Computed values

[PBEsol] Au2AgZn (P4/mmm), at 3 GPa (remark: without LO-TO splitting): top optical phonon = 187 cm-1
[r2SCAN] intermetallic RuNiRh (I4mm, no. 107): resistivity from phonons at 300 K (in the basal plane) = 10.72 μΩ cm, resistivity from phonons at 300 K (along c) = 12.99 μΩ cm, electron-phonon coupling constant λ = 0.445, electrons' mean free path at 300 K = 4.938 nm
[r2SCAN+rVV10] Mo3S5Te (P3m1, no. 156): density = 5.580 g/cm³, mean distance to the nearest neighbour = 2.454 Å, lattice constant a = 3.259 Å, lattice constant c = 18.63 Å, mean distance from the Mo site to its first shell of neighbours = 2.417 Å
[HSE06] In2Ga5P6Sb (R3m): calculated smallest direct gap = 0.636 eV, hole mass (harmonic mean over directions) = 0.208 m_e
[HSE06] RuMoCN (Amm2, no. 38): density of states within about 0.2 eV of the Fermi level = 0.321 states/eV per atom
[HSE06] intermetallic Ca2HgPb (Fm-3m, no. 225) (remark: doubtful: the gap is so narrow that the bands may be crossed or inverted): calculated band gap = 0.02 eV
[PBEsol] B5N4P (I-4, no. 82), uniaxial [001] strain of +2.4%: lowest optical phonon at the zone centre (negative if imaginary) = 492.8 cm⁻¹, mean lattice thermal conductivity at 300 K = 182.3 W/(m K), lattice thermal conductivity across the c axis at 300 K = 181.2 W/(m K), lattice thermal conductivity along the c axis at 300 K = 184.6 W/(m K), mean lattice thermal conductivity at 300 K with a single isotope of each element = 209.6 W/(m K)
[CAM-B3LYP] rubidium gold chloride Rb2AuCl (Cmcm, no. 63): calculated band gap = 3.49 eV
[HSE06] lanthanum gallium selenide LaGaSe2 (P21, no. 4), at p = 4 GPa: calculated band gap = 1.01 eV
[r2SCAN] NbNi2In (Fm-3m): lattice constant a = 6.139 Å, density = 9.333 g/cm³, mean distance to the nearest neighbour = 2.658 Å
[r2SCAN] IrSi2 (Pnnm): density of states within about 0.4 eV of the Fermi level = 0.315 states/eV per atom, highest zone-centre vibration of the computed cell = 470.5 cm⁻¹
[HSE06] magnesium gold oxide MgAu2O4 (I41/a, no. 88): calculated smallest direct gap = 2.956 eV
[PET-OMat-S (machine-learned potential)] Au2AgSb2Sn (P-4m2, no. 115): volume = 24.9 Å³/atom
[PET-OMat-S (machine-learned potential)] intermetallic Lu4Au3Li (P4/mmm, no. 123): volume = 22.3 Å³/atom
[r2SCAN] Ta2AgAl5 (P4/mmm): volume = 16.3 Å³/atom
[r2SCAN] lanthanum osmium silicide LaOsSi3 (Fmm2, no. 42): volume = 18.4 Å³/atom